First-principles data

LDA predicts that the Fe₂PtNi (110) surface [Pmmm] (4.2 Å film) (remark: doubtful: it includes the strain energy of another functional's geometry) has a surface energy σ of 2.73 J m-2.

PBEsol gives the wurtzite LiBr (101̄0) surface (7.2 Å film) a surface energy σ of 0.18 J m-2.

PBEsol gives the TaNb₃ (110) surface [Fm3̄m] (9.4 Å film) (remark: doubtful: it includes the strain energy of another functional's geometry) a surface energy σ of 2.38 J m-2.

PBE gives the VAu₄ (110) surface [I4/m] (9.2 Å film) a surface energy σ of 1.02 J m-2.

r2SCAN gives the BeCd₄Se₂Te₃ (010) surface [Cm] (8.6 Å film) a surface energy σ of 0.28 J m-2.

PBEsol predicts that the (11-20) surface of gamma-MoC [P-6m2] (5.8 Å film) has a surface energy σ of 3.74 J m-2.

SevenNet-0 (machine-learned potential) gives the Ga₅As₄Sb (112̄0) surface [R3m] (8.3 Å film) a surface energy σ of 0.47 J m-2.

PBE predicts that the (11-20) surface of AlVC2 [R3m] (4.9 Å film) (remark: doubtful: it includes the strain energy of another functional's geometry) has a surface energy σ of 2.09 J m-2.

PBE gives the HfTaN₂ (112̄0) surface [P6̄m2] (6.1 Å film) a surface energy σ of 2.27 J m-2.

PBEsol predicts that the Pb₃Cd₂SeTe₄ (112̄0) surface [R3̄m] (4.4 Å film) has a surface energy σ of 0.21 J m-2.

SevenNet-l3i5 (machine-learned potential) gives the (11-20) surface of HfWN2 [P-6m2] (4.4 Å film) a surface energy σ of 1.39 J m-2.

SevenNet-l3i5 (machine-learned potential) gives the rock-salt InN (001) surface [Fm3̄m] (9.3 Å film) a surface energy σ of 0.63 J m-2.

PBEsol gives the Hf₂Pd (100) surface [I4/mmm] (4.9 Å film) a surface energy σ of 2.29 J m-2.

PBEsol gives the HfZrN₂ (112̄0) surface [P6̄m2] (7.9 Å film) a surface energy σ of 2.84 J m-2.

PET-OMat-S (machine-learned potential) gives the (110) surface of CaB6 [Pm-3m] (11.7 Å film) a surface energy σ of 2.79 J m-2.

PET-OMat-S (machine-learned potential) gives the B1 NaH (110) surface (8.5 Å film) a surface energy σ of 0.46 J m-2.

MACE-MPA-0 (machine-learned potential) gives the NbW₄ (110) surface [I4/mmm] (4.5 Å film) a surface energy σ of 2.95 J m-2.

r2SCAN gives the Zr₄TiC₅ (100) surface [C2/m] (19.0 Å film) (remark: doubtful: it includes the strain energy of another functional's geometry) a surface energy σ of 3.81 J m-2.

PBE predicts that the RuNiSi₄ (100) surface [C2/m] (12.5 Å film) has a surface energy σ of 1.19 J m-2.

PET-MAD-S 1.6 (machine-learned potential) gives the K₂TiF₆ (101̄0) surface [P3̄m1] (20.2 Å film) a surface energy σ of 0.28 J m-2.

rev-vdW-DF2 predicts that the HfZrCN (112̄0) surface [R3m] (4.9 Å film) (remark: doubtful: it includes the strain energy of another functional's geometry) has a surface energy σ of 3.66 J m-2.

LDA gives the hcp Zr (0001) surface (10.2 Å film) a surface energy σ of 1.88 J m-2. As measured, Zr (α (hcp), P63/mmc) has a mean surface energy of 1.9 J/m².

rev-vdW-DF2 gives the NaTaO₃ (112̄0) surface [R3c] (11.0 Å film) (remark: doubtful: it includes the strain energy of another functional's geometry) a surface energy σ of 1.30 J m-2.

PET-OMAD-S (machine-learned potential) gives the HfMoN₂ (112̄0) surface [P6̄m2] (3.6 Å film) a surface energy σ of 1.49 J m-2.